First-principles data

| Crystal | Space group | Theory | Mean surface energy of the equilibrium morphology [J m-2] | Degree of flatness of the equilibrium particle shape | Elongation of the Wulff polyhedron | Sphericity Ψ of the equilibrium particle shape | Nanoparticle formation energy (size 5 nm) [eV per atom] |
|---|---|---|---|---|---|---|---|
| Bi2Ir2O7 | Fd-3m | PBEsol | 1.123 | 1 | 1 | 0.95 | -0.975 |